First-principles data

With r²SCAN, we obtain for the (11-20) surface of Y4SeS2 (space group R-3m) (9.6 Å film) an electron work function of 2.76 eV. Calculations on the (001) surface of Mg4PdBi (space group C2/c) (7.9 Å film) with PET-OMat-S (machine-learned potential) yield a specific surface energy of 0.73 J m-2. Calculations on rhombohedral Ag2Cu3 (space group R-3m, No. 166) with MS-PBEl yield an electronic DOS in a window of about ±0.2 eV centered on the Fermi energy of 0.289 states/eV per atom. With rVV10, we obtain for a 2D slab of rhombohedral CSi (space group R3m, No. 160) (layer count 1) a cleavage energy E_cl of 0.42 J m-2. With r²SCAN, we obtain for the (010) surface plane of monoclinic BiFeSc4 (space group C2/c, No. 15) (film thickness 12.4 Å) a theoretical band gap E_g of 0.00 eV. Calculations on rhombohedral SbSe3Si (space group R-3, No. 148) with HSE12 yield a theoretical band gap E_g of 1.18 eV. With OFR2, we obtain for a 2D slab of trigonal MnO6Pd2 (space group P-31m, No. 162) (number of layers: 2) a magnetic moment of 0.33 μ_B/atom. Calculations on the (001) surface of GaO (space group P41212) (9.0 Å film) with r²SCAN yield a mean NN distance of 1.827 Å, a slab thickness d between the centres of the outermost atoms of 8.465 Å and a closest atom–atom distance of 1.773 Å. Calculations on neutral interstitial vanadium in trigonal Pt2Se10Sn2V (space group P-3m1, No. 164) (45-site supercell) with LDA yield an electronic DOS in a window of about ±0.4 eV centered on the Fermi energy of 0.434 states/eV per atom, a spin polarization around the Fermi energy of 46.58 %, a net magnetic moment of the simulation cell (spin only) of 6.684 μ_B and a highest spin moment of any atom of 1.752 μ_B. With r2SCAN+rVV10, we obtain for a 2D slab of trigonal Ag2Cl6Hf (space group P-31m, No. 162) (number of layers: 3) a theoretical direct gap E_g,dir of 3.047 eV. Calculations on monoclinic Ag18Ca9Cd2Ga16 (space group C2/m, No. 12) (large pair separation) with OFR2 yield an electronic DOS in a window of about ±0.4 eV centered on the Fermi energy of 0.478 states/eV per atom. As measured, bulk Al2O3 (θ, C2/m) has a band gap of 7.4 eV. With r²SCAN, we obtain for the (100) surface plane of theta-Al2O3 (film thickness 5.7 Å) a theoretical band gap E_g of 5.17 eV. Calculations on Zr substituting for Ti in MgTi2Nb (space group P4/mmm) (1 in 16) with HSE06 (remark: doubtful: it includes the strain energy of another functional's geometry) yield a ΔE_sub of 0.04 eV. Calculations on the (11-20) surface of AlNbCN (space group P3m1) (9.7 Å film) with PET-MAD-S 1.6 (machine-learned potential) yield a specific surface energy of 1.84 J m-2. With r2SCAN+rVV10+SOC, we obtain for Pb substituting for Si (site 2 of 2) in SiSe2 (space group P21/c) (1 in 8) a theoretical electronic gap between occupied and empty levels of 0.974 eV. With r²SCAN, we obtain for Pb8S2Te5Se (space group P2/m) an E_form of -0.55 eV atom⁻¹. Calculations on the (010) surface plane of orthorhombic HfO8Ti2W (space group Cmmm, No. 65) (film thickness 10.0 Å) with PBEsol+DMFT yield a theoretical band gap E_g of 0.00 eV. Calculations on cubic HfIr6Ta (space group Fm-3m, No. 225) with HSE06 yield an electronic DOS in a window of about ±0.4 eV centered on the Fermi energy of 0.325 states/eV per atom. With r²SCAN, we obtain for a (110)-cut slab of Ni4Zn (film thickness ~12 Å, {210}-oriented with respect to the parent cubic axes, Cu in place of the outermost Ni) (remark: doubtful) an electron work function of 4.40 eV. With GGA-PBEsol, we obtain for CrTi2ZrN4 (space group P4/mmm) an electronic DOS in a window of about ±0.4 eV centered on the Fermi energy of 0.428 states/eV per atom, a spin polarization around the Fermi energy of 3.99 % and a highest spin moment of any atom of 2.252 μ_B. Calculations on a neutral Co-on-V antisite in TiVFeCo (space group F-43m) (32-atom cell, from the pure elements) with GGA-PBEsol (remark: doubtful: the cell isn't fully relaxed) yield an E_f of 0.30 eV. With GGA-PBEsol, we obtain for cubic Ag3AuBi4Sr4 (space group P-43m, No. 215) a S-wave velocity of the polycrystalline material of 1.616 km s⁻¹ and a Debye temperature from elastic constants of 174.2 K. Calculations on a silver substitutional on copper in rhombohedral CuF6Y (space group R-3, No. 148) (1 out of 4) with r2SCAN+rVV10 yield a net magnetic moment of the simulation cell (spin only) of 4 μ_B and a highest spin moment of any atom of 1.269 μ_B. Calculations on a neutral vacant antimony site (next to 8 Ti and 2 V) in monoclinic Sb5Ti10V (space group C2, No. 5) (relative to the pure elements, supercell of 32 atoms) with LDA (remark: doubtful: it includes the strain energy of another functional's geometry) yield an E_f of 4.57 eV. Calculations on the (11-20) surface plane of trigonal Br6CsMnSc (space group P312, No. 149) (film thickness 3.4 Å) with CHGNet 0.3.0 (machine-learned potential) yield a specific surface energy of 0.07 J m-2. With LDA, we obtain for the (110) surface plane of tetragonal GeTe2 (space group I-42d, No. 122) (film thickness 8.3 Å) an electron affinity (EA) of 4.36 eV. Calculations on a neutral Sb vacancy (site 2 of 3) in In2Al2AsSb3 (space group Pm) (32-atom cell) with r²SCAN yield a theoretical maximum gap around the Fermi energy of 0.325 eV and a theoretical electronic gap between occupied and empty levels of 0.000 eV. With r2SCAN+rVV10, we obtain for tetragonal NbRu2V (space group P4/mmm, No. 123) an E_form of -0.30 eV atom⁻¹. With HSE06, we obtain for the (110) surface of Cu2SnSSe2 (space group Cmc21) (5.9 Å film) a theoretical direct gap E_g,dir of 1.541 eV. Calculations on a neutral vacant platinum site (site 2 of 3) in tetragonal GeLa2Pt4Si3 (space group P-4m2, No. 115) (relative to the pure elements, supercell of 30 atoms) with PET-OMAD-S (machine-learned potential) yield an E_f of 2.10 eV. With HSE06, we obtain for the (100) surface plane of orthorhombic InNi2Te (space group Pbcm, No. 57) (film thickness 7.9 Å) a theoretical band gap E_g of 0.00 eV. Calculations on monoclinic Li3Na2O4Ru (space group C2, No. 5) with SevenNet-0 (machine-learned potential) yield a S-wave velocity of the polycrystalline material of 2.657 km s⁻¹ and a Debye temperature from elastic constants of 387.7 K.